First-principles data

formula  space group  case  method  remark  E_form [eV]
CuPt3Ca2  R-3m, rhombohedral  neutral Ca vacancy defect (VCa), 24-atom supercell, referenced to the pure elements  r2SCAN  -  2.15
V2Zr4C3N3  P3m1, trigonal  neutral C vacancy defect (Va_C) (site 2 of 3), 36-atom supercell, referenced to the pure elements  PBEsol  doubtful: the cells may differ in a second way, such as a distortion that only some of them made, so their differences needn't come from the stated change  0.99
Al3Ni2PtCo6  C2/m, monoclinic  neutral Co vacancy defect (VCo) (next to 4 Al, 4 Co, 3 Ni and 1 Pt), 24-atom supercell, referenced to the pure elements  r2SCAN  doubtful  1.23
BiAcNa2Se4  P2/m, monoclinic  neutral Se vacancy defect (VSe) (next to 1 Ac, 2 Bi and 3 Na), 32-atom supercell, referenced to the pure elements  PBEsol  -  2.53
BiPd7As2  Fmmm, orthorhombic  neutral Pd vacancy defect (VPd) (10-fold site), 30-atom supercell, referenced to the pure elements  rev-vdW-DF2  doubtful: it includes the strain energy of another functional's geometry  0.68
CuGePSe  R3m, rhombohedral  neutral Se-on-Cu antisite (SeCu), 28-atom supercell, referenced to the pure elements  HSE06  doubtful: it includes the strain energy of another functional's geometry  3.17
Sc2TeS  R3m, rhombohedral  neutral S-on-Te antisite (STe), 28-atom supercell, referenced to the pure elements  PBEsol  -  -0.86
Pb4CdSe2Te3  Cm  neutral Cd-on-Pb antisite (site 4 of 4), 30-atom cell, from the pure elements  HSE06  -  0.17